Ga2AuPt2 (space group #127)
functional: r²SCAN
unscreened plasma frequency: 5.55 eV
rms band velocity at the Fermi level: 9.48 ×10⁵ m/s
product of electrical resistivity ρ and carrier mean free path λ: 16.8 ×10⁻¹⁶ Ω m²
lowest plasma frequency ωp: 4.85 eV
Drude plasma energy (maximum over directions): 5.87 eV
electrical resistivity times electron mean free path (ρ·λ) for transport along the best axis: 15.4 ×10⁻¹⁶ Ω m²

CaMg6Ag4 (space group P-6m2)
functional: r²SCAN
R(450 nm): 73 %
R(550 nm): 79 %
R(633 nm): 85 %
R(650 nm): 86 %

CdLuRbSe3 (space group #63)
functional: r²SCAN+rVV10
computed minimum direct energy gap: 2.56 eV

C34H32CoN6O6 (space group #2)
functional: r²SCAN+rVV10
first-order pressure coefficient of the electronic gap: -72.3 meV/GPa
computed ∂Eg/∂(ln V): 1.10 eV
computed rate of change of the minimum vertical gap with the natural logarithm of volume: 1.11 eV
inverse volume compressibility: 15.3 GPa

SnPtRh3 (space group #2)
functional: r²SCAN
computed bandgap: 0.00 eV

Ga8O18B4 (space group #8)
functional: r²SCAN
electron effective mass m*: 0.43 mₑ

Nb2PbF11 (space group #72)
functional: r²SCAN
unscreened plasma frequency: 0.37 eV
rms band velocity at the Fermi level: 1.06 ×10⁵ m/s
product of electrical resistivity ρ and carrier mean free path λ: 404 ×10⁻¹⁶ Ω m²
lowest plasma frequency ωp: 0.11 eV
Drude plasma energy (maximum over directions): 0.57 eV
electrical resistivity times electron mean free path (ρ·λ) for transport along the best axis: 180 ×10⁻¹⁶ Ω m²

Rh6La3Sb2 (space group #229)
functional: r²SCAN
Vzz at the La nucleus: 17.6 ×10²¹ V/m²
quadrupole asymmetry parameter for lanthanum: 0.00
magnitude of CQ(La): 87.6 MHz
highest ν_NQR(La): 18.8 MHz
Vzz at the Rh nucleus: -5.18 ×10²¹ V/m²
quadrupole asymmetry parameter for rhodium: 0.36

Sr4InAl (space group P-1)
functional: r²SCAN
⟨V_Bader⟩(Sr): 28.6 Å³
⟨V_Bader⟩(In): 80.9 Å³
⟨V_Bader⟩(Al): 54.6 Å³

Au2NaCs3P2 (space group #6)
functional: r²SCAN+rVV10
ΔE_hull: 54 meV/atom
E_coh: 2.80 eV atom⁻¹
crystallographic density Dx: 5.71 g/cm³
ΔEf with SOC: -0.523 eV atom⁻¹

EuMnOTe2 (space group C2/m)
functional: r²SCAN
μ_0M_s: 1.05 T
spin polarization P at the Fermi energy: 93 %

Li3Cr2P2O8F2 (space group #2)
functional: r²SCAN+U
net spin moment: 0.41 Bohr magnetons per atom

C4H3FN2O2 (space group P21/c)
functional: r²SCAN+rVV10
mean atoms-in-molecules (AIM) charge on C: 1.14 e
mean atoms-in-molecules (AIM) charge on H: 0.42 e
mean atoms-in-molecules (AIM) charge on O: -1.24 e
mean atoms-in-molecules (AIM) charge on N: -1.34 e
mean atoms-in-molecules (AIM) charge on F: -0.68 e

Au2Pd3Mg2 (space group #12)
functional: r²SCAN
computed E_gap with SO coupling: 0.00 eV

PaInLiBr6 (space group #163)
functional: r²SCAN+rVV10
volume per atom: 33.9 Å^3/atom

Au3Ge4 (space group #12)
functional: r²SCAN
absorptive part of the interband relative permittivity at 0.5 eV: 63
absorptive part of the interband relative permittivity at 0.75 eV: 56
absorptive part of the interband relative permittivity at 1 eV: 58
absorptive part of the interband relative permittivity at 1.25 eV: 51
absorptive part of the interband relative permittivity at 1.5 eV: 39
absorptive part of the interband relative permittivity at 2 eV: 26

Bi3O2(PO4)2 (space group P-1)
functional: r²SCAN
hole mass mh at 17 degrees from [1−10]: 9.7 mₑ
effective hole mass along a direction tilted 25° from the normal to the b–c plane: 12 mₑ
mh at 7° to [001]: 20 mₑ

CrCuRbTe2S (space group #11)
functional: r²SCAN+rVV10
mean atoms-in-molecules (AIM) charge on Rb: 0.79 e
mean atoms-in-molecules (AIM) charge on Cu: 0.20 e
mean atoms-in-molecules (AIM) charge on Cr: 1.23 e
mean atoms-in-molecules (AIM) charge on Te: -0.61 e
mean atoms-in-molecules (AIM) charge on S: -1.00 e

GaAuV4N2 (space group #187)
functional: r²SCAN
absorptive part of the interband relative permittivity at 0.5 eV: 71
absorptive part of the interband relative permittivity at 0.75 eV: 59
absorptive part of the interband relative permittivity at 1 eV: 42
absorptive part of the interband relative permittivity at 1.25 eV: 34
absorptive part of the interband relative permittivity at 1.5 eV: 31
absorptive part of the interband relative permittivity at 2 eV: 27

half-Heusler IrHfAs (space group #216)
functional: r²SCAN
N(EF): 0.005 per eV per atom

AlZn2Sc (space group #38)
functional: r²SCAN
volume per atom: 16.4 Å^3/atom

AuPt2PdO6 (space group #65)
functional: HSE06
computed bandgap: 0.94 eV

LaRhIrO6 (space group P-31c)
functional: r²SCAN
basal-plane hole effective mass: 3.1 mₑ
hole effective mass along [001]: 9.2 mₑ

Mn4Co2GeSi (space group P-4m2)
functional: r²SCAN
cobalt site moment: 0.80 μB

Zn4ZrHf3 (space group #123)
functional: r²SCAN
⟨V_Bader⟩(Hf): 16.7 Å³
⟨V_Bader⟩(Zr): 16.8 Å³
⟨V_Bader⟩(Zn): 18.9 Å³

U3AgK4S8 (space group #166)
functional: r²SCAN+rVV10
net spin moment: 0.44 Bohr magnetons per atom

Zn5Cu6Mn (space group #71)
functional: r²SCAN
μ_0M_s: 0.33 T
spin polarization P at the Fermi energy: -5 %

AuCu2Cs2I6 (space group #12)
functional: r²SCAN+rVV10 shifted to the HSE06 gap
refractive index for 589 nm light polarised parallel to the b-axis: 1.08
refractive index n for 589 nm light polarised at 29° to the c axis: 2.00
index of refraction at 589 nm along a principal axis tilted 36° from a: 2.23

Al2SrBa2P4 (space group #12)
functional: r²SCAN+rVV10
shortest Al–P distance: 2.31 Å
shortest Sr–P distance: 3.00 Å
shortest Ba–P distance: 3.21 Å

Ir2ZrSn (space group P63/mmc)
functional: r²SCAN
R(450 nm): 48 %
R(550 nm): 50 %
R(633 nm): 45 %
R(650 nm): 44 %

BiTlK2Cl6 (space group #146)
functional: r²SCAN+rVV10 shifted to the HSE06 gap
RI at 589 nm (polarization ⊥ c): 1.91
refractive index along the c axis at 589 nm: 1.90

Au2Ag2CaBa (space group #164)
functional: r²SCAN
formation energy from the elements: -0.57 eV atom⁻¹